First-principles data

* trigonal Hf2Nb4CN5 in P3m1, neutral V_Hf (next to 3 C and 3 N), 48 atoms per supercell, pure elements as reference: PET-OMAD-S (machine-learned potential) formation energy 4.89 eV
* orthorhombic NiZn6 in Cmcm, neutral V_Zn (next to 2 Ni and 7 Zn), 28-atom supercell, Ni-rich conditions: PBEsol formation energy 1.22 eV
* orthorhombic HfPtGe in Pnma, neutral V_Ge, 24 atoms per supercell, pure elements as reference: HSE06 (remark: doubtful: it includes the strain energy of another functional's geometry) formation energy 2.48 eV
* orthorhombic Ca3Pt2Rh2Ge4 in Immm, neutral V_Ge (3-fold site), 33 atoms per supercell, pure elements as reference: PBEsol formation energy 1.89 eV
* cubic AuCu4Sn in F-43m, neutral V_Sn, 24 atoms per supercell, pure elements as reference: r2SCAN (remark: doubtful) formation energy 1.08 eV
* tetragonal PtNi5Al6 in P4/mmm, neutral V_Ni (site 3 of 3), 48 atoms per supercell, pure elements as reference: PET-OMat-S (machine-learned potential) formation energy 1.21 eV
* cubic diamond (C), neutral H_i, 54 atoms per supercell, pure elements as reference: PBEsol (remark: doubtful) formation energy 5.17 eV
* rhombohedral MgPb3S4 in R-3m, neutral V_S (next to 6 Pb), 32 atoms per supercell, pure elements as reference: rSCAN formation energy 2.38 eV
* rhombohedral CaB2SnO6 in R-3, neutral V_B, 40 atoms per supercell, pure elements as reference: PBEsol formation energy 10.72 eV
* monoclinic CoCNO2H5Cl2 in C2/c, neutral V_N, 48 atoms per supercell, pure elements as reference: r2SCAN (remark: doubtful: it includes the strain energy of another functional's geometry) formation energy 3.85 eV
* monoclinic TiTa2VSi8 in C2, neutral v_Si (next to 2 Si, 2 Ti and 2 V), 36 atoms per supercell, pure elements as reference: r2SCAN formation energy -1.01 eV
* CsCaMnCl6 in C2, neutral Cu interstitial, 27-atom cell, from the pure elements: AM05 (remark: doubtful: it includes the strain energy of another functional's geometry) formation energy 0.11 eV